Pb2ZrTiO6 [R3m], interstitial F; DD-RSH-CAM (remark: the guest may have taken a host atom's site); distance from the F atom to its nearest neighbour, Ti (charge +1) 2.06 Å